First-principles data

compound & space group & system & method & remark & ²⁹Si isotropic hyperfine coupling constant [MHz] & axial spin-dipolar term b of the ²⁹Si A-tensor (A∥ = a$_{iso}$ + 2b) [MHz] \\
\hline
4H-SiC & P63mc & Hg on Si's site, 4H polytype, charge +1, spin 3/2, on the hexagonal site of Si, about C3v symmetry, nucleus: Si with 4 C at 1.86 to 1.88 Å, 1.86 Å from the atom with the most spin, mean of 3 alike, the lower in isotropic coupling's size of 2 such & DD-PBE0 on HSE06 geometries & the isotropic part lacks core polarization & 5.40 & -0.27 \\